| crystal | system | method | Si K-edge energy at the first inflection point (full core hole) [eV] | full-core-hole first-peak position in Si 1s XAS [eV] | cross-section σ at the first silicon K-edge NEXAFS peak with a full 1s hole [Mb] | energy of the strongest Si K-edge peak (full core hole) [eV] |
|---|---|---|---|---|---|---|
| phenacite (Be2SiO4) | element: Si, hole: whole | r2SCAN, with a whole hole | 1846.9 | 1847.5 | 0.755 | 1847.5 |
| sinoite (Si2ON2) | element: Si, hole: whole | r2SCAN, with a whole hole | 1845.7 | 1846.2 | 0.645 | 1846.2 |